reduced-density amorphous InGaZnO4 (ρ = 5.53 g cm⁻³), O atom (neighbours Ga at 1.87 Å (which has 4 O), Zn at 1.96 Å (4 O), Zn at 2.02 Å (4 O), Zn at 2.07 Å (4 O)), defect-free, quenched sample 7
functional: r2SCAN ΔSCF
remark: not checked against measurements; a learned potential made the glass
O 1s core-level shift (CLS) from the mean O binding energy in the pristine film: 0.68 eV